{"compound": "Cd₇S₅Se₃Zn", "space_group": "P3m1", "system": "P(Se) defect (site 1 of 3), 1 of 9 replaced", "method": "r²SCAN+D4", "calculated widest DOS gap near the Fermi level E_F [eV]": 0.991, "calculated HOMO-LUMO energy gap ΔE_HL [eV]": 0.000}